Simulation summary

When a Sn atom (in C6H18N3Sn; bonded to 3 N, and to 3 O of the surface) of the adsorbed product of the step O-H* + Sn(NMe2)4 → O-Sn(NMe2)3* + HNMe2 on hydroxylated monoclinic HfO2(-111), with 2.3 terminal OH, 2.3 bridging OH and 2.3 H2O per nm² (coverage 0.76 per nm²) is calculated with r²SCAN on r²SCAN+rVV10 geometries (remark: the product may have lower forms), the Bader effective charge of tin in the ground state is 2.31 e, the Sn Bader charge (core-hole state, incl. hole charge) is 2.53 e and the gain in QTAIM electron population of the adsorbate due to the core hole (exaggerates the charge transfer) is 0.31.